Computed values

With r2SCAN meta-GGA, we obtain for tetragonal barium peroxide (001) (10.1 Å film) an average nearest-neighbor distance ⟨dNN⟩ of 1.887 Å, an extent of the slab's atomic coordinates along the surface normal of 8.357 Å and a shortest interatomic distance d_min of 1.490 Å. Calculations on LiFeP (P4/nmm, tetragonal) with WC yield an average DOS within approximately ±0.2 eV of the Fermi level of 0.507 states/eV per atom. As measured, undoped SbSeI (Pnma) has an optical gap of 1.63 eV (optical absorption). Calculations on S substituting for Se in SbSeI (Pnma) (1 in 8) with HSE06@PBE yield a calculated maximum gap around the Fermi energy of 1.964 eV and a calculated energy separation between the highest filled and lowest empty states of 1.964 eV. With DFT-LDA, we obtain for a two-dimensional crystal of TiSSe (P3m1, trigonal) (3 layers) a cleaving energy of 0.31 J/m2. With DFT (PBE), we obtain for the (100) surface of Na4PdPtAs4 (C2/m) (13.6 Å film) a surface formation energy of 0.25 J/m2. With PBE+D3, we obtain for KNa2Cl3 (010) (Immm, orthorhombic) (11.8 Å film) an IP of 6.42 eV. Calculations on NbNO (I4_1md, tetragonal) with MACE-MPA-0 (machine-learned potential) yield a ΔHf of -1.68 eV atom⁻¹. With DFT (PBEsol), we obtain for MgCdZn2S4 (010) (Cm, monoclinic) (7.8 Å film) an IP of 6.24 eV.